DFT results

When Fe on In's site in InAl3As4 (space group P-43m) (an ordered alloy) is calculated with DFT-HSE06 (remark: less sure for a partly filled d or f shell; this method missed its lab check), the trap level E_t − E_v (0/-) is 0.69 eV and the trap depth E_c − E_t (0/-) is 1.46 eV.
We ran HSE06-D3(BJ)//r²SCAN+rVV10 on the reaction O-Al(NMe2)2* + H2O → O-Al(NMe2)(OH)* + HNMe2 (co-reactant's ligand exchange; following O-H* + Al(NMe2)3 → O-Al(NMe2)2* + HNMe2; the grafted Al is bonded to one O and one OH of the surface) on hydroxylated α-Al2O3(0001), with 15.3 bridging OH per nm² (1.37 nm² surface cell) (remark: r2SCAN+rVV10 missed its lab check on barriers) and found that its activation barrier from an intermediate is 0.40 eV, its E(TS) − E(separated reactants) is -0.32 eV, its ΔE‡_rev (adsorbed products → TS) is 0.93 eV and its overall activation energy (maximum energy increase from any state to any later state, including desorption) is 0.72 eV.
When the reaction RhH(CO)4* → RhH(CO)3* + CO* on Rh(111) precovered with 9.9 H per nm² (1.01 nm² cell) is calculated with harmonic transition-state theory on optB88-vdW//rev-vdW-DF2 (remark: the same calculation in rev-vdW-DF2 missed its lab check on clean surfaces' barriers; may be too fast, as any rise to the separated fragments isn't counted), the decadic logarithm of the reactive sticking coefficient at 300 °C in the absence of blocking by the layer is 0.0.
We ran LAK on r²SCAN geometries on a Ga atom (neighbours O at 1.82, 1.83, 1.87 and 1.90 Å; nearest metal Zn at 2.83 Å; 4.61 Å from the defect) at an O vacancy holding one H (charge 0; as H on metal; the missing O was bonded to 4 Zn; nearest metals Zn at 1.9 Å, Zn at 1.9 Å, Zn at 2.2 Å, Zn at 2.7 Å and Zn at 2.9 Å) in amorphous Ga-Zn-O with Ga:Zn = 1:5 (remark: not checked against measurements; a learned potential made the glass; it may ionize in a larger cell; the isotropic part lacks core polarization; this form is never the stable one in HSE06) and found that its isotropic ⁶⁹Ga hyperfine interaction A_iso is 47.9 MHz, its principal value of A(⁶⁹Ga) with the smallest magnitude is 46.5 MHz, its ⁶⁹Ga hyperfine principal value (intermediate in magnitude) is 46.6 MHz and its ⁶⁹Ga hyperfine principal value (largest in magnitude) is 50.7 MHz.
When B trapped at a vacancy in Fe (space group Im-3m) (ferromagnetic, vacancies in equilibrium, under 1 bar each of B2H6 and H2, if no compound forms) is calculated with r²SCAN on rescaled RPBE geometries (remark: not checked against measurements; this functional tends to overestimate metals' moments; beyond the dilute limit, so only a formal value), the base-10 logarithm of the solid solubility of boron at 400 °C in atoms per matrix atom is 1.8 and the base-10 logarithm of the solid solubility of boron at 800 °C in atoms per matrix atom is 3.7.
We ran r²SCAN molecular dynamics on the recoil ejection of H from the surface of Si(111), with one H on each top Si atom, then modified (added HF: 1.7 per nm²) (kick along the outward normal to the H atom, which has 1 H-Si bond to the surface and is outermost, 1.15 nm² cell at 0 K, one trajectory after a recoil of 4.474 eV) and found that its force on hydrogen directed back towards the surface at 1.88 fs is 2.29 eV/Å, its force on hydrogen directed back towards the surface at 4.05 fs is 2.80 eV/Å, its force on hydrogen directed back towards the surface at 6.83 fs is 1.79 eV/Å, its force on hydrogen directed back towards the surface at 10.54 fs is 0.80 eV/Å and its force on hydrogen directed back towards the surface at 16 fs is 0.33 eV/Å.
We ran HSE06 (relaxed in HSE06) on O-site N in amorphous In-Ga mixed oxide ([In]:[Ga] = 1:5) (on a threefold O site with Ga neighbors at 1.84, 1.85 and 2.14 Å in the pristine host, Fermi energy at the conduction band edge, with respect to ½N2 and ½O2) (remark: a learned potential made the glass; not checked against measurements, and a related check on crystals missed; one site in one model) and found that its formation energy of the defect in the +1 charge state is 5.44 eV, its formation energy of the defect in the 0 charge state is 4.37 eV and its formation energy of the defect in the -1 charge state is 3.69 eV.
We ran ωB97X-D3(BJ) on the gas-phase abstraction reaction between Nb(N(CH3)2)5 and hydrogen atoms producing Nb(CH3NCH2)(N(CH3)2)4 plus H2 and found that its R_C–H (reacting bond in reactant 1) is 1.10 Å, its Mayer bond order in reactant 1 of the C–H bond involved in the reaction is 0.96, its q_Hirshfeld(Nb) in the first reactant is 0.85 e and its q(C) at the reaction center of reactant 1 (Hirshfeld) is -0.08 e.
When oxygen substituting for nitrogen next to yttrium substituting for aluminum in wurtzite AlN (space group P6_3mc) (charge 0, spin 1/2, about C1 symmetry, nucleus: O with 3 Al at 1.83 to 2.01 Å and 1 Y at 2.22 Å, part of the defect, 2.01 Å from the atom with the most spin) is calculated with PBEsol on HSE06 geometries (remark: this charge is never the stable one), the isotropic hyperfine interaction with the oxygen-17 nucleus is -94.6 MHz, the anisotropic part b of the ¹⁷O hyperfine interaction (A∥ = a_iso + 2b) is -6.68 MHz, the ¹⁷O NQCC is 2.52 MHz and the integrated spin magnetization in the atom's Voronoi volume is 0.073 electrons.
We ran ωB97M-V/C-PCM//B3LYP-D4 on HF2⁻-mediated Si–O bond scission in aqueous Si(CH2Cl)(CH3)2-OSiH3 (a molecular model of a silylated oxide or low-dielectric-constant film) (with 3 extra explicit water molecules and 1 M etchant, via an associative route) (remark: this method missed its lab check) and found that its complexation free energy at 25 °C (reactant complex minus separated reactants) is 35.2 kJ mol⁻¹, its Gibbs free energy of the first transition state (Si-F bond formation and 2 H transfers) relative to the separated reactants at 25 °C is 81.1 kJ mol⁻¹, its relative Gibbs energy of the intermediate adduct (25 °C, separated reactants taken as zero) is 75.5 kJ mol⁻¹ and its free energy of the product complex with respect to the isolated reactants at 25 °C is 43.7 kJ mol⁻¹.
We ran rev-vdW-DF2 on SiH3CH3 adsorbed on Ru/Si-terminated CsCl-type RuSi(110) precovered with 8.2 CH3 per nm² (0.97 nm² surface supercell) (remark: the surface itself rearranges; the layer rearranges into a higher form than its reference, and a lower one may exist) and found that its q_ads (Bader) is 0.11 e, its ΔΦ (after minus before adsorption) is -0.08 eV and its highest harmonic vibrational frequency of the adsorbate is 3058 cm^-1.
We ran ωB97M-V//PBE0-D3(BJ) on the gas-phase reaction AlMeCl2 + H2O → AlMeCl(OH) + HCl (remark: not checked against measurements) and found that its Δ_rG (298 K, 1 bar) is 21 kJ mol⁻¹, its Δ_rG (500 K, 1 bar) is 22 kJ mol⁻¹ and its Δ_rG (700 K, 1 bar) is 23 kJ mol⁻¹.
When the reaction SiHCH3* → CH3* + SiH* on Si-terminated HfSi(210) (axes b < c < a) is calculated with rev-vdW-DF2 (remark: not checked against measurements), the reaction energy at infinite separation of the adsorbed species is 0.81 eV.
When N on O's site in rutile SnO2 (space group P42/mnm) (net spin 1 μB at charge +4 and 2 μB at charge +3, in a metastable form at charge +4) is calculated with DFT-HSE06 (remark: it has rearranged away from the named sites; the same atoms are lower as another defect; one charge is never the lowest (negative U); an unsure charge correction), the mass-weighted displacement ΔQ between charge states +4 and +3 is 6.48 amu^½ Å and the peak atomic displacement for the +4/+3 charge-state pair is 0.65 Å.
When an O atom (bonded to 1 In and 3 Zn; 3.89 Å from the defect) at interstitial H (charge +1; as a hydroxyl; nearest metals Ga at 2.3 Å, In at 2.6 Å, Ga at 2.8 Å, Ga at 2.8 Å and Ga at 2.9 Å) in amorphous In-Ga-Zn oxide (In:Ga:Zn = 1:2:1) is calculated with HSE06 on r²SCAN geometries (remark: such values missed their lab check; a learned potential made the glass), the ¹⁷O quadrupolar coupling constant C_Q is -2.62 MHz.
We ran DFT-PBEsol on the band of the antisymmetric Si-C stretch of CH3 bonded to Si (mixed with the rock of CH3 bonded to Si; 2 modes per cell) at the reacting site after the step SiMe3(NMe2) → SiMe3* + NMe2* on bare Al(111) surface (1.1 nm² supercell) (remark: not checked against measurements; the product may have lower forms) and found that its IR intensity per cell with the field normal to the surface is 0.0 km/mol.
We ran rev-vdW-DF2 on the inward N diffusion step at the NiSi(010) surface terminated by Ni and Si (lattice setting b < a < c, 1.7 × 10¹⁴ N atoms/cm², initial state the most stable site at depth ≤ 2.15 Å, final state the most stable site at depth 2.15–4.3 Å) (remark: not checked against measurements; a host atom moved far off its site; metastable, as a structure with a displaced host atom lies lower; the saddle leads to a state with a displaced host atom; not the effective barrier, as the route passes a lower minimum that would trap the atom) and found that its energy of the saddle point relative to the starting site, without zero-point energy is 0.85 eV.
When CH3NCH2 on Co/Si-terminated CoSi(100) with 12.8 preadsorbed Si atoms per nm² (1.17 nm² surface supercell) is calculated with optB88-vdW//rev-vdW-DF2 (remark: the same calculation in rev-vdW-DF2 missed its lab check on clean surfaces), the adsorption energy (negative values indicate binding) is -1.87 eV and the ΔE_ads relative to the clean surface (positive = weaker adsorption) is -0.03 eV.
We ran DFT-HSE06 on beryllium substituting for gallium next to a gallium-site vacancy in zinc-blende GaAs (space group F-43m) (total spin moment of 3 μB in the -1 charge state and 2 μB in the -2 charge state, with a metastable structure in the -1 charge state) (remark: the spin is unsure; the pair isn't bound at some charges; from an extrapolated curve; such barriers missed their lab check, and real ones can be far lower) and found that its classical barrier to electron trapping by the defect in charge state -1, from configuration-coordinate curves is 0.72 eV and its classical h⁺ capture barrier (CCD curve crossing, q_initial = -2) is 0.11 eV.
We ran RPBE on S diffusion along the coincidence interface of Cu(111) with C-terminated 3C-SiC(-1-1-1) (13:9 supercell match, relative rotation 13.9°, with the strain (-1.4% and -1.4%) applied to SiC) (remark: the same calculation in r2SCAN missed its lab check; an idealized interface) and found that its segregation energy relative to the most stable site in bulk Cu (negative = favourable) is -0.96 eV.
When a vacancy on Zn's site in zinc-blende ZnSe (space group F-43m) (charge -2, no free-carrier scattering, 1e20 defects/cm³) is calculated with HSE06 (partly with r²SCAN force constants) + T-matrix and Boltzmann transport (remark: the same calculation in r2SCAN missed its lab check on dopants that give free carriers; the defect's scattering is probably a little low; a lower structure may have been missed; this charge state may not be the stable one), the loss of lattice thermal conductivity (LTC) at 300 K is 40 % and the additional thermal resistivity at 300 K is 39 m K/kW.
When SiHCl3 on unpassivated, bare Ta(110) (not dissociated, surface concentration 0.81E14 cm-2) is calculated with r²SCAN+rVV10 (remark: at best metastable, as a reacted form is lower in r2SCAN+rVV10), the adsorbate net charge from Bader analysis is -0.15 e and the change in surface work function due to the adsorbate is -1.10 eV.
We ran DFT-HSE06 on zinc substituting for zirconium in monoclinic ZrO2 (μ_tot(q = 0) = 0 μB, μ_tot(q = -1) = 1 μB) (remark: one charge is never the lowest (negative U)) and found that its mass-weighted displacement ΔQ between charge states 0 and -1 is 4.03 amu^½ Å and its peak atomic displacement for the 0/-1 charge-state pair is 0.71 Å.
We ran optB88-vdW//rev-vdW-DF2 on the reaction Ta(Cp)* → Ta* + (Cp)* on Si-terminated TaSi2(10-12) precovered with 15.7 Si per nm² (1.53 nm² cell) (remark: this method puts whole depositions too far uphill; the surface itself rearranges; the layer rearranges into a lower form than its reference; an adsorbed state may be short-lived; the layer has a lower arrangement that the search missed; the layer is metastable) and found that its reaction energy at infinite separation of the adsorbed species is 0.74 eV.